{"formula": "SbB7N8", "sg": "Amm2", "xc": "GFN1-xTB (tight binding)", "mean density of states in a window of roughly ±0.4 eV centred on E_F [states/eV per atom]": 0.230}
{"formula": "defect pyrochlore W2CsO6", "case": "(001)-plane biaxial strain: +1%", "xc": "DFT-PBEsol", "remark": "doubtful: the average over energy may be far from the value at the Fermi level itself, and can even change the other way", "mean density of states in a window of roughly ±0.4 eV centred on E_F [states/eV per atom]": 0.507}
{"formula": "Mo2W2Se3Te5", "sg": "Pm", "case": "(001)-plane biaxial strain: -0.75%", "xc": "DFT (LDA)", "mean density of states in a window of roughly ±0.4 eV centred on E_F [states/eV per atom]": 0.303}
{"formula": "W3NbSe8", "sg": "P-6m2", "xc": "rVV10", "mean density of states in a window of roughly ±0.4 eV centred on E_F [states/eV per atom]": 0.258, "Hill shear modulus [GPa]": 30.20, "Young's modulus (Voigt–Reuss–Hill average) [GPa]": 75.56, "elastic stiffness constant C11 [GPa]": 162.6, "elastic stiffness constant C12 [GPa]": 41.41, "elastic stiffness constant C13 [GPa]": 13.95}
{"formula": "face-centered cubic Ru", "xc": "DFT (LDA)", "mean density of states in a window of roughly ±0.4 eV centred on E_F [states/eV per atom]": 1.019}
{"formula": "W2NbTaSe8", "sg": "Pmm2", "case": "(010)-plane biaxial strain: -1.2%", "xc": "GFN1-xTB (tight binding)", "mean density of states in a window of roughly ±0.4 eV centred on E_F [states/eV per atom]": 0.488, "elastic strain energy [meV/atom]": 2.867, "mean in-plane stress σ_∥ (positive = tensile) [GPa]": -2.057}
{"formula": "ScB5P6", "sg": "P-62m", "xc": "DFT-r2SCAN", "mean density of states in a window of roughly ±0.4 eV centred on E_F [states/eV per atom]": 0.143}
{"formula": "NbZr5N6", "sg": "P-3m1", "xc": "DFT-r2SCAN", "mean density of states in a window of roughly ±0.4 eV centred on E_F [states/eV per atom]": 0.341}
{"formula": "AlV2O4", "sg": "I41/amd", "case": "(001)-plane biaxial strain: -1.5%, cell clamped out of plane", "xc": "DFT-PBE", "remark": "doubtful", "mean density of states in a window of roughly ±0.4 eV centred on E_F [states/eV per atom]": 0.352, "elastic strain energy [meV/atom]": 7.122}
{"formula": "SnSe2", "sg": "Fd-3m", "case": "with the lattice vectors of SnS2", "xc": "DFT-PBEsol", "remark": "doubtful", "mean density of states in a window of roughly ±0.4 eV centred on E_F [states/eV per atom]": 0.215}
{"formula": "IrRu2HfO8", "sg": "C2/m", "xc": "SCAN", "mean density of states in a window of roughly ±0.4 eV centred on E_F [states/eV per atom]": 0.579}
{"formula": "Os4YSb12", "sg": "Im-3", "xc": "r2SCAN+D3(BJ)", "remark": "doubtful", "mean density of states in a window of roughly ±0.4 eV centred on E_F [states/eV per atom]": 0.313}
{"formula": "BiVTe4", "sg": "Pmn21", "case": "on the lattice of BiTaTe4", "xc": "PBE+D3(BJ)", "mean density of states in a window of roughly ±0.4 eV centred on E_F [states/eV per atom]": 0.709, "spin polarisation in the vicinity of the Fermi level [%]": 38.28, "largest single-site spin moment (m_max) [Bohr magnetons]": 1.286}
{"formula": "Al8Cu4Y", "sg": "I4/mmm", "case": "uniaxially strained by -1.5% along [110]", "xc": "DFT-PBE", "mean density of states in a window of roughly ±0.4 eV centred on E_F [states/eV per atom]": 0.276, "elastic strain energy [meV/atom]": 1.859, "uniaxial tensile stress (negative in compression) [GPa]": -2.563}
{"formula": "PtCoW8Si2", "sg": "P422", "xc": "revPBE", "mean density of states in a window of roughly ±0.4 eV centred on E_F [states/eV per atom]": 0.516}
{"formula": "TiNb3O8", "sg": "C2/m", "case": "(001)-plane biaxial strain: -1.5%", "xc": "DFT-PBE", "mean density of states in a window of roughly ±0.4 eV centred on E_F [states/eV per atom]": 0.514, "spin polarisation in the vicinity of the Fermi level [%]": 2.38, "elastic strain energy [meV/atom]": 4.251, "mean in-plane stress σ_∥ (positive = tensile) [GPa]": -3.634}